{"formula": "NaIn(SeO3)2", "sg": "Pnma", "xc": "r²SCAN shifted to the HSE06 gap", "refractive index along the a axis at 589 nm": 1.79, "nb(589 nm)": 1.90, "refractive index along the c axis at 589 nm": 1.85}
{"formula": "dysprosium oxysulfate", "sg": "C2/c", "xc": "r²SCAN shifted to the HSE06 gap", "refractive index n at 589 nm for polarisation normal to (100)": 1.84, "refractive index along the c axis at 589 nm": 1.89, "nb(589 nm)": 1.89}
{"formula": "Na2TlCl5", "sg": "Cmcm", "xc": "r²SCAN+rVV10 shifted to the HSE06 gap", "refractive index along the a axis at 589 nm": 1.77, "nb(589 nm)": 1.84, "refractive index along the c axis at 589 nm": 1.96}
{"formula": "AgF6In", "sg": "R-3", "xc": "r²SCAN shifted to the HSE06 gap", "ordinary refractive index at 589 nm": 1.87, "refractive index along the c axis at 589 nm": 1.99}
{"formula": "RbCeAuSe3", "sg": "Cmcm", "xc": "r²SCAN+rVV10 shifted to the HSE06 gap", "refractive index along the a axis at 589 nm": 3.36, "nb(589 nm)": 2.79, "refractive index along the c axis at 589 nm": 4.14}
{"formula": "Te3V2", "sg": "C2/m", "xc": "r²SCAN+rVV10 shifted to the HSE06 gap", "nb(589 nm)": 3.92, "589 nm refractive index for polarization 48° off the c-axis": 3.67, "refractive index n at 14° from [100] (λ = 589 nm)": 3.69}
{"formula": "Cu2MgO4", "sg": "I41/a", "xc": "r²SCAN shifted to the HSE06 gap", "ordinary refractive index at 589 nm": 2.98, "refractive index along the c axis at 589 nm": 3.64}
{"formula": "CsH5HgRb2", "sg": "I4/mcm", "xc": "r²SCAN shifted to the HSE06 gap", "ordinary refractive index at 589 nm": 1.82, "refractive index along the c axis at 589 nm": 1.85}
{"formula": "Cs5Nb2S4Br9", "sg": "Immm", "xc": "r²SCAN+rVV10 shifted to the HSE06 gap", "refractive index along the a axis at 589 nm": 2.01, "nb(589 nm)": 2.04, "refractive index along the c axis at 589 nm": 2.14}
{"formula": "Br8H2KRu", "sg": "C2/m", "xc": "r²SCAN+rVV10 shifted to the HSE06 gap", "nb(589 nm)": 0.99, "refractive index at 589 nm nearly normal to the bc plane": 1.33, "589 nm refractive index for polarization 3° off the c-axis": 2.35}
{"formula": "In3Se6Sm2Tm", "sg": "C2/m", "xc": "r²SCAN+rVV10 shifted to the HSE06 gap", "refractive index along the a axis at 589 nm": 3.30, "nb(589 nm)": 3.30, "RI (λ = 589 nm, ⊥ ab plane)": 3.69}
{"formula": "MgVP4O12", "sg": "C2/c", "xc": "r²SCAN+U shifted to the HSE06 gap", "refractive index at 589 nm nearly normal to the bc plane": 1.61, "nb(589 nm)": 1.62, "589 nm refractive index for polarization 7° off the c-axis": 1.64}
{"formula": "MgMoNbO6", "sg": "P4_2nm", "xc": "r²SCAN+U shifted to the HSE06 gap", "ordinary refractive index at 589 nm": 2.69, "refractive index along the c axis at 589 nm": 2.59}
{"formula": "GaLiOS", "sg": "Pmc2_1", "xc": "r²SCAN shifted to the HSE06 gap", "refractive index along the a axis at 589 nm": 2.11, "nb(589 nm)": 1.99, "refractive index along the c axis at 589 nm": 1.96}
{"formula": "As2BaSr2", "sg": "P-3m1", "xc": "r²SCAN+rVV10 shifted to the HSE06 gap", "ordinary refractive index at 589 nm": 3.08, "refractive index along the c axis at 589 nm": 3.07}
{"formula": "AsK2Rb4Sb", "sg": "P-6m2", "xc": "r²SCAN+rVV10 shifted to the HSE06 gap", "ordinary refractive index at 589 nm": 2.56, "refractive index along the c axis at 589 nm": 2.58}